* VS2 [I-42d]: r2SCAN meta-GGA magnetic moment 0.33 μB per atom
* Be₂Nb₂O₇ [No. 2]: HSE06 hybrid DFT magnetic moment 0.00 μB per atom
* ZrRhAs [No. 216]: DFT (PBEsol) magnetic moment 0.00 μB per atom
* Ti₂In₅ [No. 127]: r2SCAN meta-GGA magnetic moment 0.00 μB per atom
* GaSBr [No. 31]: HSE06+D3 magnetic moment 0.00 μB per atom
* Na2NiSi11 [P42/mmc]: HSE06 hybrid DFT magnetic moment 0.00 μB per atom
* monoclinic vanadium ditelluride: r2SCAN+D4 (remark: the magnetic order is undecided) magnetic moment 0.50 μB per atom
* Ru₆Ag₆ZnAlGe₂Si₂ [No. 99]: DFT (PBEsol) magnetic moment 0.00 μB per atom
* ScNbSn [I4/mmm]: r2SCAN meta-GGA (remark: the magnetic order is undecided) magnetic moment 0.08 μB per atom
* Cs₂AuCdAlSiP₄ [No. 3]: r2SCANh magnetic moment 0.00 μB per atom
* LiNdO₂ [No. 14]: r2SCAN+rVV10 (remark: 4f moments left out) magnetic moment 0.00 μB per atom
* CdBe₃Se₄ [No. 121]: HSE06 hybrid DFT magnetic moment 0.00 μB per atom